Simulation summary

compound	symmetry	system	functional	remark	result
monoclinic BaMnB2O5(0 0 1) surface	P2_1/c	terminated by Mn over O	r2SCAN+U	-	outer atoms move out from slab middle (Mn) -0.39 Å
Ba2SiTe2S2	P21/m	(10-4) surface, ending in Ba0.5Te0.5 (out of Ba2SiTe2S2) over half a plane of Ba2SiTe2S2, Ba1.5SiTe1.5S2 (out of Ba2SiTe2S2) and Ba2SiTe2S2	r2SCAN+rVV10	-	outer atoms move out from slab middle (Te) 0.05 Å; outer atoms move out from slab middle (Ba) -0.32 Å
hexagonal Ba3CaRu2O9(10-10) surface	P6_3/mmc	terminated by 2 Ba (out of Ba2Ru2) over 2 O, 2 O, 2 Ru (out of Ba2Ru2) and 4 O	r²SCAN	-	outer atoms move out from slab middle (Ba) -0.26 Å
orthorhombic CrO(2 2 1) surface	Cccm	terminated by half a plane of Cr over O	r2SCAN+U	-	outer atoms move out from slab middle (Cr) -0.82 Å
monoclinic Ca2NiPtO6(0 0 1) surface	C2/m	terminated by half a plane of Ni over O	r²SCAN	-	outer atoms move out from slab middle (Ni) -0.70 Å
BaRh2P2	I4/mmm	(103) surface, ending in Rh over P	r²SCAN	-	outer atoms move out from slab middle (Rh) -0.27 Å
monoclinic BaYF5(0 1 0) surface	C2/c	terminated by 2 F over Ba	r²SCAN	-	outer atoms move out from slab middle (F) -0.08 Å
tetragonal Sc5Bi4Te(3 1 0) surface	I4/m	terminated by Sc5Bi4Te over Sc5Bi4Te	r2SCAN+rVV10	-	outer atoms move out from slab middle (Sc) -0.21 Å; outer atoms move out from slab middle (Bi) 0.22 Å; outer atoms move out from slab middle (Te) 0.10 Å
cubic MgF2(1 1 1) surface	Pa-3	terminated by 3 F over Mg4F2	r²SCAN	-	outer atoms move out from slab middle (F) -0.02 Å
orthorhombic LaPtAl(1 0 1) surface	Pnma	terminated by La over Pt	r²SCAN	-	outer atoms move out from slab middle (La) -0.09 Å
tetragonal YHfAu4(1 1 0) surface	P4/mmm	terminated by YHfAu4 over YHfAu4	r²SCAN	-	outer atoms move out from slab middle (Y) 0.24 Å; outer atoms move out from slab middle (Hf) -0.20 Å
SrPdSi	P213	(100) surface, ending in Si over Sr	r²SCAN	-	outer atoms move out from slab middle (Si) -0.07 Å
In2Bi	P63/mmc	(11-20) surface, ending in In2Bi over In2Bi	r2SCAN+rVV10	-	outer atoms move out from slab middle (In) -0.03 Å; outer atoms move out from slab middle (Bi) -0.05 Å
hexagonal ZrMn6Ge6(0001) surface	P6/mmm	terminated by half a plane of Ge over Ge	r²SCAN	-	outer atoms move out from slab middle (Ge) 0.06 Å
rhombohedral NaNbN2(0001) surface	R-3m	terminated by half a plane of Na over N	r²SCAN	The ionisation energy lies outside the usual range, so it may be wrong	outer atoms move out from slab middle (Na) -0.27 Å
orthorhombic YAuAl(0 0 1) surface	Pnma	terminated by Y over Au	r²SCAN	-	outer atoms move out from slab middle (Y) -0.18 Å
orthorhombic CrO3(0 1 0) surface	Ama2	terminated by O over O	r2SCAN+rVV10	-	outer atoms move out from slab middle (O) 0.05 Å
cubic SmTl(1 1 0) surface	Pm-3m	terminated by SmTl over SmTl	r²SCAN	-	outer atoms move out from slab middle (Tl) 0.08 Å; outer atoms move out from slab middle (Sm) 0.07 Å
BaSrGa2Si2	P-3m1	(10-10) surface, ending in half a plane of BaSr over GaSi	r²SCAN	-	outer atoms move out from slab middle (Sr) 0.00 Å; outer atoms move out from slab middle (Ba) 0.15 Å
monoclinic Hf4CuSi4(1 1 2) surface	C2/m	terminated by Si over HfSi	r²SCAN	-	outer atoms move out from slab middle (Si) 0.07 Å
tetragonal U2Pt2In(2 0 1) surface	P4/mbm	terminated by Pt over U	r²SCAN	-	outer atoms move out from slab middle (Pt) -0.31 Å
cubic La3Ga(1 1 0) surface	Pm-3m	terminated by half a plane of La over LaGa	r²SCAN	-	outer atoms move out from slab middle (La) -0.34 Å
orthorhombic FeAl6(1 1 1) surface	Cmcm	terminated by Al over Al and Al	r²SCAN	-	outer atoms move out from slab middle (Al) -0.13 Å
α-MgPd3(1 1 4) surface	I4/mmm	terminated by MgPd3 over MgPd3	r²SCAN	-	outer atoms move out from slab middle (Mg) -0.02 Å; outer atoms move out from slab middle (Pd) -0.03 Å
orthorhombic YWO4(0 1 0) surface	Cmmm	terminated by O over YWO2	r2SCAN+U	-	outer atoms move out from slab middle (O) 0.02 Å
barytocalcite Ba0.5Ca0.5CO3(0 0 1) surface	-	terminated by O over C	r²SCAN	-	outer atoms move out from slab middle (O) -0.48 Å
HfVGe	P4/nmm	(001) surface, ending in Hf over Ge	r²SCAN	-	outer atoms move out from slab middle (Hf) -0.28 Å
orthorhombic LiTiO(PO4)	-	(0 0 1) facet, terminated by half a plane of O over Ti, O, P, O, Li2O2, O, P, O, Ti and 4 O	r²SCAN	-	outer atoms move out from slab middle (O) 0.01 Å
orthorhombic TaW3(1 1 0) surface	Cmcm	terminated by TaW over 2 W	r²SCAN	-	outer atoms move out from slab middle (W) -0.19 Å; outer atoms move out from slab middle (Ta) -0.10 Å
AlB2-type ScB2(10-10) surface	-	terminated by half a plane of Sc over B	r²SCAN	-	outer atoms move out from slab middle (Sc) -0.04 Å
Mn2NbSe6	C2/m	(40-1) surface, ending in Se (out of MnSe) over Mn (out of MnSe) and Se	r2SCAN+rVV10	-	outer atoms move out from slab middle (Se) -0.08 Å
3R-AgAlO2(01-15) surface	-	terminated by half a plane of Ag over O	r²SCAN	-	outer atoms move out from slab middle (Ag) -0.15 Å